Computed values

Task: estimate the GAM result for CuS2O7 (P-1) (at 9 GPa) (remark: doubtful: the gap is so narrow that the bands may be crossed or inverted).
Answer: theoretical band gap 0.05 eV